DFT results

## (110) GaAu2Mn surface (Fm-3m), 8.9 Å thick
DFT-PBEsol results
work function: 4.76 eV